Calculated properties

Task: estimate the transition-state theory with Eckart tunneling on ωB97M-V//ωB97X-D3(BJ) result for the vapor-phase exchange reaction [Ni(acac)2] + SiH2I2 → [Ni(acac)I] + SiH2IOC(CH3)(CHC(CH3)(O)) (acac: acetylacetonate) (remark: not checked against measurements; a ground state's spin is unsure; overstated, as the saddle lies below the reactants).
Answer: common logarithm of the high-pressure limiting rate coefficient in cm³ molecule⁻¹ s⁻¹ at 100 °C -18.0, common logarithm of the high-pressure limiting rate coefficient in cm³ molecule⁻¹ s⁻¹ at 200 °C -17.8, common logarithm of the high-pressure limiting rate coefficient in cm³ molecule⁻¹ s⁻¹ at 300 °C -17.6 and common logarithm of the high-pressure limiting rate coefficient in cm³ molecule⁻¹ s⁻¹ at 400 °C -17.5

Task: estimate the rev-vdW-DF2 result for the reaction SiH3Cl* → SiH3* + Cl* on Ni-terminated δ-Ni2Si(100) (axes b < a < c) precovered with 5.7 CO per nm² (lateral cell area: 1.05 nm²) (remark: not checked against measurements; the layer rearranges into a higher form than its reference, and a lower one may exist; it may split as it lands).
Answer: reaction energy for separately adsorbed reactants and products 0.04 eV

Q: What does LC-ωPBE-D3(BJ)/SMD//B3LYP-D4 give for Si–O bond breaking by OH⁻ in aqueous solution for Si(CH2OH)(OH)2–OSiH3, a cluster model of a low-k dielectric film or silane monolayer (plus 3 explicit H2O, etchant conc. 1 M, proceeding associatively) (remark: this method missed its lab check)?
A: The G_rel of the reactant complex (RC) at 25 °C, with the infinitely separated reactants set to zero is -13.8 kJ/mol, the Gibbs free energy difference ΔG at 25 °C of transition state 1 (Si-O formation accompanied by H transfer) with respect to the sum of the isolated reactants is 38.2 kJ/mol, the ΔG(separated reactants → intermediate adduct) at 25 °C is 6.0 kJ/mol, the free energy of the second transition state (Si–O bond breaking) relative to the isolated reactants at 25 °C is 30.1 kJ/mol and the product-complex free energy at 25 °C, referenced to the free reactants is -5.0 kJ/mol.

Q: What does r2SCAN+rVV10 give for the band of the Ga-O stretch of OH bonded to Ga and In (2 modes per cell) at the reacting site after the step O-GaMe2* + H2O → O-GaMe(OH)* + CH4 (earlier: GaMe3 binds at O-H and loses Me as CH4) on amorphous InGaZnO4 with 6.9 OH per nm² (1.2 nm² cell) (remark: one small patch, and a learned potential made the glass; the product may have lower forms)?
A: The mean bond length ⟨r⟩ of the stretching bonds is 1.908 Å, the longitudinal Cartesian force constant between the bonded atoms is 9.5 eV/Å² and the contribution of the assigned motion to the band is 42 %.

Q: What does r2SCAN with semicore states give for an O atom (bonded to 4 Zn at 1.86 to 2.04 Å) in a-In-Zn-O (cation ratio In:Zn = 1:3) (pristine, quenched model 7) (remark: such values missed their lab check; a learned potential made the glass)?
A: The ¹⁷O QCC (C_Q) is 1.67 MHz.

Task: estimate the HSE06 hybrid DFT result for O-vacancy defect in a-In-Ga-Zn-O of metal composition In:Ga:Zn = 1:3:6 (atomic) (O coordination 1 Ga + 2 Zn, mean of 4 sites) (remark: a learned potential made the glass; not checked against measurements).
Answer: lowest single-step vacancy migration energy, charge state +2 0.80 eV

Task: estimate the r2SCAN+rVV10 result for w-ZnO:Ca with Ca at 25% of cation sites ((0001)-oriented film at +1% biaxial strain, single Zn36Ca12O48 special quasirandom structure).
Answer: mean internal coordinate u 0.4016

Task: estimate the rev-vdW-DF2//r2SCAN+rVV10 result for the reaction Al-O-H* + InMe3 → Al-O-InMe2* + CH4 (next cycle's ligand exchange; following O-H* + AlMe3 → O-AlMe2* + CH4 and then O-AlMe2* + H2O → O-AlMe(OH)* + CH4 and then O-AlMe(OH)* + H2O → O-Al(OH)2* + CH4; the grafted Al is bonded to one O and one OH of the surface) on OH-terminated α-cristobalite SiO2(101) with 4.9 OH nm⁻² as single silanols (lateral cell size 1.63 nm²) (remark: r2SCAN+rVV10 missed its lab check on barriers; the reference surface relaxed to a lower form; the starting fragment isn't quite the equation's).
Answer: Ea (from the adsorbed state) 0.36 eV, TS energy relative to isolated reactants -0.60 eV and E(TS) − E(adsorbed products) 1.53 eV

Task: estimate the r2SCAN with semicore states result for an O atom (bonded to 2 In and 2 Zn at 1.94 to 2.47 Å) in amorphous oxide with a metal composition of In:Ga:Zn = 2:1:3 (pristine, quenched model 6) (remark: such values missed their lab check; a learned potential made the glass).
Answer: ¹⁷O QCC (C_Q) -2.83 MHz

Q: What does r2SCAN+rVV10 give for the band of the bend of CH bonded to two C and Ru (mixed with the C-C stretch of CH bonded to two C and Ru; the highest in wavenumber of 6 such; 2 modes per cell) at the reacting site after the step Si-H* + RuCp2 → Si-Ru(C5H5)* + CpH on Si(100)-(2×1), with one H on each dimer atom (1.2 nm² cell) (remark: not checked against measurements; the product may have lower forms)?
A: The IR band intensity per simulation cell (electric field along the surface normal) is 0.1 km/mol.

Q: What does DLPNO-CCSD(T)/CBS//B3LYP-D4 plus ωB97M-V/SMD solvation with no outer waters and a literature proton hydration energy give for the acid dissociation [Ru(HSO4)(H2O)5]⁺ ⇌ [Ru(SO4)(H2O)5] + H⁺ in water (ligand, in any protonation state: sulfate) (remark: the same calculation in ωB97M-V/SMD missed its lab check; the method's mean absolute error on like measurements is 4.4 log units; a structure keeps a stray imaginary mode)?
A: The acid dissociation constant (pKa) at 25 °C is -2.4.

Q: What does r2SCAN meta-GGA give for the C-for-Si substitution in the near-interface region of the SiO2/4H-SiC(11-20) stack (distance to interface 2 = 0.6 Å, in a-SiO2, nearest neighbors 1 × C, 3 × O) (remark: one site in one model; involves a charge that breaks a bond of the interface's own; the same calculation in HSE06 missed its lab check)?
A: The trap energy ET − EV for the 0/-1 transition, with EV of 4H-SiC is 1.79 eV.

Task: estimate the r2SCAN on HSE06 geometries result for the C_N-Si_N associate in beta-trisilicon tetranitride (charge +1, spin 1/2, on the N site with 3 Si at a mean 1.73 Å and the N site with 3 Si at a mean 1.73 Å, about C1 symmetry, nucleus: N with 3 Si at 1.69 to 1.75 Å, 3.04 Å from the atom with the most spin) (remark: this charge is never the stable one; in a test radical the isotropic part was over 25% off the all-electron value).
Answer: ¹⁴N Fermi contact hyperfine constant 20.4 MHz and ¹⁴N anisotropic hyperfine constant b (A∥ = a + 2b) 5.07 MHz

Task: estimate the DFT (PBEsol) result for one tungsten adatom on a 1×1 commensurate ruthenium overlayer two atomic layers thick on Pt(111) (remark: the same calculation in r2SCAN+rVV10 missed its lab check on metal adatoms; the added element's arrangement is assumed).
Answer: adsorption energy relative to the free atom (negative = bound) -7.596 eV

Task: estimate the r2SCAN meta-GGA result for an O atom (bonded to 2 In, 1 Ga and 1 Zn; 3.26 Å from the defect) at an O vacancy holding one H (charge +1; as H on metal; the missing O was bonded to 3 In and 1 Ga; nearest metals In at 2.3 Å, In at 2.4 Å, Ga at 2.4 Å, In at 2.5 Å and Ga at 2.8 Å) in amorphous oxide with a metal composition of In:Ga:Zn = 2:3:1 (remark: not checked against measurements; a learned potential made the glass; without the cell's charged background, about 0.2 eV higher per unit of positive charge; with the core hole its sign may differ).
Answer: initial-state O 1s core-level binding energy shift relative to the O average in the defect-free film 0.15 eV and initial-state ΔBE(O 1s) vs. the same atom without the defect -0.02 eV

Q: What does r2SCAN meta-GGA give for Rh_Al in InAl3As4 (P-43m) (ordered alloy)?
A: The Rh–As nearest-neighbour bond length for charge +2 is 2.39 Å, the Rh off-site displacement, q = +2 is 0.02 Å, the Rh–As nearest-neighbour bond length for charge +1 is 2.41 Å, the Rh off-site displacement, q = +1 is 0.03 Å, the Rh–As nearest-neighbour bond length for charge -2 is 2.44 Å and the Rh off-site displacement, q = -2 is 0.09 Å.

Q: What does rev-vdW-DF2 on r2SCAN+rVV10 geometries give for one Ar atom in amorphous MgSiO3 (at one cell's lowest site, centred 2.56 Å from the nearest atom of the undisturbed glass, closest contact Ar to Mg 2.56 Å) (remark: not checked against measurements; a learned potential made the glass; bonds of the glass change)?
A: The solution energy (relative to the free gas, negative if bound) is 0.47 eV.

Q: What does ωB97X-D3(BJ) give for the reactant complex of the gas-phase abstraction Ru(chd)(CO)3 + O → Ru(cyclo[CH2CHCHCHCHCH])(CO)3 + OH (triplet; chd: 1,3-cyclohexadiene)?
A: The C-H bond length (bond that breaks during the reaction) is 1.10 Å, the Mayer bond index of the C-H bond that the reaction cleaves is 0.92, the d(O–H) for the bond formed by the reaction is 2.29 Å and the Mayer bond index of the O-H bond that the reaction creates is 0.00.

Task: estimate the r2SCAN+rVV10 result for lanthanum- and potassium-codoped perovskite BaTiO3, 1 La and 1 K for Ba per 8 formula units (most stable configuration found, fully relaxed, monoclinic Cm, pseudocubic a ≤ b ≤ c) (remark: not checked against measurements; the cell is polar, so this may be a frozen ferroelectric's response; includes local shifts around the defects).
Answer: formal-charge ionic polarization 21.4 μC/cm²

Task: estimate the RPBE ΔSCF on r2SCAN+rVV10 geometries result for a surface Ru atom (bonded to 2 H and 9 Ru, and to Hf of the adsorbate; level with the adsorbate-free surface's top heavy atom; one of 2 alike) beside reacted Hf(OEt)4 (turned into C8H21HfO4 (with H from the slab, on Ru)) on Ru(0001) with 1 ML of H in fcc sites (coverage 0.63 × 10¹⁴ cm⁻²) (remark: its lab check passed, but had no case like this; other products may be lower).
Answer: BE(Ru 3d5/2) relative to the Fermi edge with single-line experimental calibration 279.70 eV and binding energy offset of the ruthenium 3d5/2 photoemission peak from the substrate's own peak -0.29 eV

Q: What does HSE06 at r2SCAN's lattice give for the C_As-Sn_Ga associate in ZB gallium monoarsenide (C3v-symmetric defect, net charge 0)?
A: The average distance between the defect C and its 3 neighbouring Ga atoms in a supercell of 64 lattice sites sampled at a single k-point is 2.061 Å.

Task: estimate the r2SCAN-D4/SMD//B3LYP-D4 result for the aqueous-phase scission of the Si-O linkage by H3PO4 with H3O⁺ in the Si(CH3)(OH)2-OSiH3 cluster representing a low-κ organosilicate dielectric (associative reaction path, 1 M etchant as a preformed complex, 3 added explicit waters) (remark: this method missed its lab check).
Answer: Gibbs free energy barrier at 25 °C (largest rise from the reactants or any preceding minimum) 76.6 kJ/mol and common logarithm of the transition-state theory (TST) rate per bond per second with 1 molar pre-associated etchant at 25 °C -0.6

Task: estimate the HISS result for O vacancy with added H near the amorphous HfO2/amorphous Al2O3 interface (d_int = 0.1 Å (in a-Al2O3, from interface #1)) (remark: one site in one model; the glass itself may hold the carrier; the same calculation in HSE06 missed its lab check).
Answer: Fermi level above the amorphous HfO2 VBM at which charge states +1 and -1 have equal formation energy 5.81 eV

Q: What does transition-state theory on r2SCAN+rVV10 give for the reaction Al-O + HBr → Al-Br + H-O of one molecule with one Al-O bond in Al3O3N (amorphous) (O bound to 3 Al is displaced from Al with 2 O and 2 N ligands, at a single representative 1.76 Å bond forming Al–O–Al angles of 93° and 137°) (remark: not checked against measurements; a learned potential made the glass; other bonds change too; the search is unsure in glasses with a metal; the attacked bond doesn't fully break; no tunnelling or back reaction)?
A: The log10 of the reaction rate constant k in s⁻¹ at 400 °C, starting from the molecular precursor state beside the bond is 12.1, the reaction rate per bond at 400 °C in equilibrium with a gas reservoir at 1 bar (log10 of the value in s⁻¹) is -30.8, the log10 of the reaction rate constant k in s⁻¹ at 900 °C, starting from the molecular precursor state beside the bond is 12.6 and the reaction rate per bond at 900 °C in equilibrium with a gas reservoir at 1 bar (log10 of the value in s⁻¹) is -15.5.